Compound; Symmetry; Case; Theory; Remark; Result; lab value
BPSe4; I-4; -; PBEsol; -; "mh* (harmonic average over directions) 0.371 m_e; GH 20.35 GPa; Young's modulus (Voigt–Reuss–Hill average) 49.89 GPa; elastic stiffness c11 58.88 GPa; elastic stiffness c12 -0.34 GPa"; -
half-Heusler NiTiGe; -; under an applied pressure of 12 GPa; PBEsol; doubtful; mh* (harmonic average over directions) 0.880 m_e; -
half-Heusler TiNiSn; F-43m; at 7.5 GPa; PBE; -; mh* (harmonic average over directions) 0.916 m_e; -
cristobalite-type BPO₄; I-4, no. 82; biaxial ε∥ = +2%, (100) plane; r2SCAN; -; "mh* (harmonic average over directions) 3.787 m_e; energy relative to the unstrained structure 4.658 meV per atom; mean in-plane normal stress in the tension-positive convention 4.172 GPa"; -
NaCl-type RbI; -; under an applied pressure of 4 GPa; PBEsol; -; "mh* (harmonic average over directions) 0.759 m_e; elastic stiffness c11 74.97 GPa; elastic stiffness c12 6.50 GPa; elastic stiffness c44 0.12 GPa"; "RbI (cubic, Fm-3m) at ambient pressure: C11 25.56 GPa (single crystal, 300 K), C12 3.82 GPa (single crystal, 300 K); RbI (rock-salt, Fm-3m) at ambient pressure: C44 2.8 GPa"
HgZn₂SSe₂; I-4m2, no. 119; -; PBEsol+D3; -; mh* (harmonic average over directions) 0.167 m_e; -
delafossite CuGaO2; R-3m; +3.6% uniaxial strain along [0001]; PBEsol; doubtful; mh* (harmonic average over directions) 0.989 m_e; -
Zn₄Li₄AsP₃; P-43m, no. 215; -; PBEsol; -; "mh* (harmonic average over directions) 0.196 m_e; GH 52.23 GPa; Young's modulus (Voigt–Reuss–Hill average) 124.8 GPa; maximum zone-centre vibrational frequency of the computational cell 408.6 cm⁻¹; mixing energy relative to LiZnP and LiZnAs in the F-43m structure 3.671 meV per atom; ν (Hill average) 0.194"; -